DFT results

Calculations on a neutral vacant N site (next to 4 Ti and 2 Zr) in TiZrN2 (space group P4/mmm) (32 atoms per supercell, pure elements as reference) with SevenNet-l3i5 (machine-learned potential) yield a formation energy of 2.6 eV.

Calculations on a neutral Ge-on-Si antisite defect (site 1 of 2) in Si3GeO8 (space group Cmmm) (simulation box of 24 atoms) with DFT-PBE yield a computed widest gap near the Fermi level of 3.413 eV and a computed gap between filled and empty levels of 3.413 eV.

Calculations on BiNaSSe (space group R3m) with DFT (LDA) yield a computed widest gap near the Fermi level of 1.224 eV and a computed gap between filled and empty levels of 1.224 eV.

With DFT-PBE, we obtain for NaBiTi2O6 (space group R3) (remark: doubtful: it includes the strain energy of another functional's geometry) a formation energy of -2.4 eV/atom.

Calculations on gamma-InSe (space group R3m) with HSE06@PBE yield a computed widest gap near the Fermi level of 0.866 eV and a computed gap between filled and empty levels of 0.866 eV. Experiment gives it a band gap of 1.25 eV (γ, single crystal, 298 K, PL peak energy, exfoliated multilayer flake about 20 nm thick, photoluminescence).

Calculations on a Bi substitutional on Ge in Si2GeSn (space group R3m) (1 out of 7) with LAK (remark: doubtful) yield a density of states within about 0.4 eV of the Fermi level of 0.166 states/eV per atom.

With DFT-PBE, we obtain for the (0 1 0) surface plane of NbAlO4 (space group Cmmm) (9.7-Å-thick slab) an ionization energy of 7.2 eV.

Calculations on Ni4GeSi3 (space group R3) with DFT (r2SCAN) yield a lattice constant a of 6.361 Å and a lattice constant c of 7.903 Å.

With HSE06@PBE, we obtain for the (0 1 0) surface plane of AlGaInP3 (space group Imm2) (4.0-Å-thick slab) an electron affinity of 3.5 eV.

Calculations on a neutral Te-on-Se antisite (site 1 of 2) in W2SSe2Te (space group P3m1) (24-atom cell, from the pure elements) with MACE-MPA-0+D3(BJ) (machine-learned potential) yield a formation energy of 0.7 eV.

With DFT (LDA), we obtain for Ga4Al2P2As3Sb (space group Cm) a mean electron effective mass of 0.09 m_e.

With optB88-vdW, we obtain for an ultrathin sheet of MoWTe4 (space group Pmma) (1 monolayer) an electron affinity of 3.8 eV.

Calculations on a sheet of TlF-I (space group P4/nmm) (1 layer) with rev-vdW-DF2 yield a mean distance to the nearest neighbour of 2.462 Å, a height between the outermost atoms of 3.164 Å and a lattice constant a of 3.737 Å.

With DFT-PBEsol, we obtain for the (0 1 0) surface plane of Al2In2PAs3 (space group Cm) (10.3-Å-thick slab) a mean distance to the nearest neighbour of 2.449 Å, a distance between the film's outermost nuclei of 8.960 Å and a shortest distance between two atoms of 2.342 Å.

Calculations on the (0001) surface of D019 Ti3In (space group P63/mmc) (7.1 Å film) with DFT-PBEsol yield a density of states within about 0.2 eV of the Fermi level of 2.192 states/eV per atom.

Calculations on MnFeGe4 (space group I422) with PET-OMat-S (machine-learned potential) yield a formation energy of -0.1 eV/atom.